Simulation summary

| crystal | symmetry | case | theory | remark | result |
|---|---|---|---|---|---|
| ZrNbRu2 (110) surface | Fm-3m, #225 | slab thickness = 6.7 Å | TASK | doubtful | density of states within about 0.2 eV of the Fermi energy 0.628 states/eV per atom |
| YPo | Fm-3m, #225 | Bi_Po defect, 25% Bi-doped | r2SCAN | - | density of states within about 0.4 eV of the Fermi energy 0.558 states/eV per atom |